IrCo5V4Ti2 in Imm2 / DFT (PBEsol) / ρ: 8.772 g cm⁻³ / mean nearest-neighbour distance: 2.491 Å / a: 4.125 Å / unit-cell edge length b: 12.39 Å / lattice parameter c: 5.827 Å / mean Ti–neighbor distance (14 nearest neighbors): 2.697 Å
AlCa3O in Pm-3m / MACE-MPA-0 (machine-learned potential) / VRH shear modulus G: 29.80 GPa / VRH-averaged elastic modulus E: 74.29 GPa / single-crystal elastic constant C11: 69.85 GPa / single-crystal elastic constant C12: 38.27 GPa / single-crystal elastic constant C44: 45.54 GPa / ν_VRH: 0.246